DFT results

HfMo2SiC4 (P3m1) by BLYP (remark: doubtful: it includes the strain energy of another functional's geometry) => formation energy -0.07 eV per atom
Ca3SnSe4 (Cmmm) by DFT-PBEsol => formation energy -1.62 eV per atom
Sn2Si3C4Ge (I-4m2) by TM => formation energy 0.34 eV per atom
NaAg3HfS4 (P-43m), +3.38% shear strain between [001] and [110] by optB88-vdW => calculated smallest direct gap 1.680 eV
Au3Sn (Pmmn) by DFT-r2SCAN => density of states within about 0.2 eV of the Fermi level 0.234 states/eV per atom
NbWTe4 (P2/m) by LDA (VWN) => density of states within about 0.2 eV of the Fermi level 0.597 states/eV per atom
MgZnInSn (P3m1) by DFT (LDA) => formation energy 0.03 eV per atom
In4BP4Sb (R3m), at 3 GPa by HSE12 (remark: doubtful) => density of states within about 0.2 eV of the Fermi level 0.057 states/eV per atom
ordered MgS0.5Se0.5 (R-3m), -1% equibiaxial strain in (0001) by DFT-r2SCAN => calculated smallest direct gap 3.425 eV
Zn4SSeTe2 (P3m1) by DFT-r2SCAN (remark: without LO-TO splitting) => highest zone-center phonon 306 cm⁻¹
InGa4Sb5 (I-4m2) by PET-OMat-S+D3(BJ) (machine-learned potential) => elastic constant C44 34.51 GPa, Poisson's ratio (Hill average) 0.271, Vickers hardness (empirical estimate) 3.913 GPa, longitudinal speed of sound in a polycrystal 3.854 km/s, transverse speed of sound in a polycrystal 2.161 km/s, elastic Debye temperature 230.4 K
PtSSe (P3m1), at 2 GPa by BEEF-vdW => volume 19.9 Å³ per atom
CaZrIr2 (P4/mmm) by vdW-DF-cx (remark: doubtful) => density of states within about 0.2 eV of the Fermi level 0.397 states/eV per atom, mean Fermi velocity 5.079 10⁵ m/s
hafnium oxide (P42/nmc), sheared by +1.8% between the [001] and [110] axes by DFT-PBEsol => calculated band gap 4.65 eV; vs experimental value: unstrained HfO2 (phase not stated): band gap = 6.0 eV
Mg2Sc2Ag3 (R-3m) by DFT-HSE06 (remark: doubtful: it includes the strain energy of another functional's geometry) => formation energy -0.17 eV per atom
Ta4CuAg2 (Cmmm) by WC => density of states within about 0.2 eV of the Fermi level 0.807 states/eV per atom